m-ZrO2, selenium-on-oxygen substitution, charge 0, on the O site with 3 Zr at 2.05 to 2.16 Å, atom: Zr with 6 O at 2.05 to 2.36 Å and 1 Se at 2.48 Å, 2.5 Å from the defect by r2SCAN meta-GGA → Bader charge of Zr (ground state) 2.52 e, change in the Bader charge of Zr (from the perfect crystal) -0.14 e